| Crystal | Symmetry | Case | Method | Remark | Result |
|---|---|---|---|---|---|
| (Mg, W)-codoped w-AlN with Mg on 12.5% and W on 4.17% of cation sites | - | stress-free, one quasi-random Al40Mg6W2N48 cell, single domain | HSE06 hybrid DFT | not checked against measurements | C11 355 GPa; C12 134 GPa; C13 110 GPa; C33 291 GPa; C44 109 GPa |
| YAl3N4 (yttrium aluminum nitride) | Cm, #8 | Ru-for-Al substitution (Ru_Al), an ordered alloy, on the 2a site with 4 N neighbours at a mean 1.95 Å | r2SCAN with HSE06 band edges | - | max. stable charge state q 3 e |
| the reaction AlCpI2* → AlI2* + (Cp)* on Al/Rh-terminated RhAl(110) | - | - | harmonic transition-state theory on rev-vdW-DF2 | this method missed its lab check on barriers; close to its periodic image, so may depend on the cell's size; the barrier may be far too high, as the path may not begin at the reactant's lowest pose; only an estimate, as no saddle converged | log10(k1/s⁻¹), forward step, T = 200 °C 1.8; log10(k1/s⁻¹), forward step, T = 300 °C 4.0; log10(k1/s⁻¹), forward step, T = 400 °C 5.6; log10 of the reactive sticking coefficient at 300 °C 0.0 |
| zinc blende Al0.67Sc0.33N with Y on 2.08% of the cation sites | - | stress-free, one quasi-random Al31Sc16YN48 cell | HSE06 on r2SCAN+rVV10 geometries | not checked against measurements | energy difference from the wurtzite phase, E − E_wurtzite 114.9 meV per formula unit |
| substitutional O2 on the N site in a freestanding h-BN monolayer | - | - | r2SCAN+rVV10 | not checked against measurements | formation energy when neutral (from O2 gas and N2 gas) -1.45 eV |
| pristine iridium (111) substrate | - | O atom (in MoO2; bonded to Mo, and to Ir of the surface) of the adsorbed product of the step MoO2Cl* → MoO2* + Cl* (earlier: MoO2Cl2 dissociates at its bond to Cl), coverage 0.98 per nm² | RPBE ΔSCF on r2SCAN+rVV10 geometries | not checked against measurements; the product may have lower forms | O 1s binding energy plus the adsorbate-free surface's work function minus the 1s binding energy of O bonded to Mo in gaseous MoO2Cl2 -3.32 eV |
| monoclinic P21/c Hf0.5Zr0.5O2 co-doped with Ga (12.5%) and Ta (12.5%) on the cation sublattice | - | stress-free, one quasi-random Hf12Zr12Ga4Ta4O64 cell | GGA-PBEsol | not checked against measurements | pseudocubic lattice parameter, shortest axis 5.067 angstrom; middle pseudocubic lattice parameter 5.111 angstrom; longest pseudocubic axis 5.285 angstrom |
| non-crystalline GeS2 | - | reaction S-S + HF → S-F + H-S of one molecule with one S-S bond, at one 2.02 Å bond picked for a low product and as typical, with the attacked S bonded to 1 S and 1 Ge, and the leaving S to 1 S and 1 Ge at an angle of 105° to the bond | r2SCAN+rVV10 | this method missed its lab check on reaction energies; a learned potential made the glass | reaction energy ΔE referenced to the isolated molecule and the bare glass, negative if favorable 0.85 eV |
| isolated Ar⁰–Au⁰ atom pair | - | lowest electronic state found, head-on collision, by centre-of-mass energy | scalar-relativistic Hartree-Fock | not checked against measurements | turning-point distance for a collision energy of 1000 eV 0.620 angstrom; turning-point distance for a collision energy of 3000 eV 0.4356 angstrom |
| amorphous In-Ga-Zn oxide (In:Ga:Zn = 1:1:4) | - | In atom (bonded to 6 O; 3.34 Å from the defect) at interstitial H (charge -1; as H on metal; nearest metals Zn at 1.6 Å, Zn at 1.8 Å, In at 2.9 Å, Zn at 3.0 Å and In at 3.3 Å) | r2SCAN meta-GGA | not checked against measurements; a learned potential made the glass; usually not the lowest form at this charge; without the cell's charged background, about 0.2 eV higher per unit of positive charge; with the core hole its sign may differ | In 1s binding energy shift without final-state effects, relative to the In average in the defect-free film 0.19 eV; In 1s binding energy shift in the initial-state approximation, relative to the same atom without the defect -0.12 eV |
| low-density amorphous InGaZnO4 (5.24 g/cm³) | - | Zn atom (bonded to 3 O; to 4 O without the defect; 2.60 Å from the defect) at interstitial H (charge -1; as a hydroxyl; nearest metals Ga at 2.3 Å, Zn at 2.6 Å, Ga at 2.7 Å, Ga at 3.0 Å and In at 3.6 Å) | HSE06 on r2SCAN geometries | such values missed their lab check; a learned potential made the glass; metals trap two of the electrons, and in HSE06 such forms are almost never as stable as charge +1 | ⁶⁷Zn quadrupole coupling constant (C_Q) 25.4 MHz |
| beryllium-doped InP (F-43m) with a dopant concentration of 6.1×10²⁰ atoms/cm³ (3.12% of the indium replaced) | - | periodic array of neutral dopants, at the undoped r2SCAN+rVV10 lattice, no spin-orbit coupling | r2SCAN meta-GGA | the same calculation in HSE06 missed its lab check | calculated Eg(charged) − Eg(neutral) for the undoped host with as many holes in jellium 0.012 eV; optical bandgap increase of the undoped host with as many holes in a homogeneous neutralizing background 0.336 eV; hole optical effective mass (undoped host, same hole concentration, jellium background) 0.515 m0; unscreened plasma energy of the undoped host at the same hole concentration with a jellium background 1.28 eV |